{"formula": "SnCuO2", "sg": "P4mm", "case": "Li substituting for Cu, 1 in 8", "xc": "DFT-r2SCAN", "remark": "doubtful", "density of states N(E) averaged over approximately EF ± 0.4 eV [states/eV per atom]": 0.410}
{"formula": "α-Ti", "sg": "No. 194", "case": "substitutional Mo (Mo(Ti)), 1 out of 36", "xc": "AM05", "remark": "doubtful: it includes the strain energy of another functional's geometry", "substitution energy [eV]": 0.65}
{"formula": "HfGeO4", "sg": "I41/a", "case": "neutral Ge vacancy, 24-atom cell", "xc": "DFT-PBE", "net μ_spin per cell [μB]": 4, "max. atomic spin moment ms [μB]": 0.647}
{"formula": "WO3", "sg": "P4/nmm", "xc": "GW (G0W0 from PBE)", "theoretical band-gap energy [eV]": 1.08, "measured": "WO3 (monoclinic): band gap = 2.6 eV (approximate value)"}